Simulation summary

crystal  symmetry  system  functional  remark  work function [eV]  experiment
Ca<sub>2</sub>PdAl<sub>3</sub>(10-10)  P6<sub>3</sub>/mmc, #194  4.8 Å thick layer  DFT (PBEsol)  -  3.16  -
TaSnSSe<sub>3</sub>  -  Bi<sub>Se</sub> defect (next to 1 Sn and 2 Ta) in a sheet, x_Bi = 8.33%  AM05  doubtful  5.14  -
YCo<sub>2</sub>AlC(1 0 0)  Cmcm, #63  5.7 Å thick layer  DFT-LDA  -  4.40  -
ordered Ta<sub>0.5</sub>Nb<sub>2.5</sub>W(1 0 0)  I4/mmm, #139  11.4 Å thick layer  WC  -  4.24  -
Ru<sub>2</sub>Co<sub>3</sub>Ni(11-20)  P3m1, #156  5.2 Å thick layer  DFT (PBEsol)  -  4.56  -
In<sub>2</sub>Al(0 1 0)  Fddd, #70  7.2 Å thick layer  r2SCAN meta-GGA  -  4.14  -
In<sub>2</sub>AlN<sub>3</sub>(10-10)  P-3m1, #164  13.6 Å thick layer  r2SCAN meta-GGA  -  5.08  -
Ba3Ca  -  (110) film, about 14 Å thick, with Eu for the outermost Ba  DFT (PBEsol)  -  2.61  -
TiS<sub>2</sub>  -  2D slab  DFT-LDA  doubtful  5.91  -
Mg<sub>2</sub>YCu<sub>2</sub>Ge<sub>2</sub>(11-20)  R-3m, #166  8.4 Å thick layer  DFT-LDA  -  4.13  -
TiPt(1 1 0)  P4/mmm, #123  17.7 Å thick layer  r2SCAN meta-GGA  -  4.31  -
LaAg<sub>4</sub>Al<sub>2</sub>(1 0 0)  I4/mmm, #139  10.4 Å thick layer  r2SCAN+SOC  -  3.83  -
NiAl<sub>5</sub>(11-20)  P-3m1, #164  5.6 Å thick layer  r2SCAN meta-GGA  doubtful  4.23  -
Ta<sub>4</sub>FePt(1 0 1)  P4/mcc, #124  3.9 Å thick layer  DFT (PBEsol)  -  4.32  -
LuB<sub>12</sub>(0 0 1)  Fm-3m, #225  11.1 Å thick layer  DFT-LDA  -  5.58  LuB12 (phase not stated): work function = 4.3 eV (compact sample, effective value at 1900 K, thermionic emission)
ScAuZnAl  -  film, in (110) orientation,, thickness of about 9 Å, with substitution of the outermost Zn by Hg  WC  -  3.89  -
W<sub>3</sub>RuIr<sub>2</sub>(1 0 1)  P4/mmm, #123  5.4 Å thick layer  HSE06 hybrid DFT  -  4.62  -
NaPdTl2F6  I4/mmm  (100) surface, 5.9 Å film  HSE06 hybrid DFT  -  5.69  -
Pd<sub>2</sub>Au<sub>3</sub>CuSn<sub>6</sub>(1 1 0)  C2/m, #12  12.3 Å thick layer  r2SCAN+SOC  -  4.47  -
ZrFeNiSi<sub>2</sub>(1 0 0)  I-4m2, #119  3.7 Å thick layer  r2SCAN meta-GGA  -  4.31  -
CaPtCuGa2  I-4m2  (100) surface, 8.2 Å film  r2SCAN+SOC  -  3.71  -
VAl<sub>5</sub>  -  film, in (10-10) orientation,, ~13 Å thick ({11-20} of the parent hexagonal lattice), outermost Al replaced by Ga  DFT (PBEsol)  -  4.06  -
Fe3PdNi6  P21/m  (100) surface, 12.6 Å film  HSE06 hybrid DFT  -  4.20  -
V2MoS6  C2/m  sheet, 1 layer  vdW-DF2  -  5.76  -
W2Pt4Ni3  C2/m  (100) surface, 8.1 Å film  BLYP  -  4.03  -
V<sub>2</sub>GaC(11-20)  R3m, #160  8.7 Å thick layer  r2SCAN meta-GGA  -  3.65  -
YCuBC(1 0 0)  P4/nmm, #129  7.1 Å thick layer  DFT (PBEsol)  -  3.56  -
LaIn3Bi2  C2/c  (001) surface, 9.2 Å film  r2SCAN meta-GGA  -  3.86  -
ZrNb2N  P4/nmm  (100) surface, 8.2 Å film  DFT (PBEsol)  -  3.48  -
awaruite (Ni<sub>3</sub>Fe)  -  (3 1 1)-oriented surface, 6.3 Å thick layer  DFT (PBEsol)  -  4.70  -
W<sub>2</sub>SnS<sub>4</sub>Se<sub>2</sub>  -  Cl<sub>Se</sub> defect (next to 1 Sn and 2 W) in a sheet, x_Cl = 25%  SCAN  doubtful  5.21  -
La<sub>3</sub>V<sub>2</sub>N<sub>6</sub>(1 0 1)  I4/mmm, #139  11.4 Å thick layer  HSE06 hybrid DFT  -  2.87  -